Simulation summary

HSE run on HfO2 (Pca21), Ta on Hf's site next to interstitial H, charge -3, spin 1/2, about C1 symmetry, nucleus: Hf with 7 O at 2.06 to 2.19 Å, 3.48 Å from the atom with the most spin (remark: hardly checked against measurements for such a metal; the electron may be partly the host's own; the isotropic part lacks core polarization) finished: ¹⁷⁷Hf isotropic hyperfine parameter a_iso = 14.1 MHz, axial part (A∥ − A_iso)/2 of the ¹⁷⁷Hf hyperfine tensor = -0.41 MHz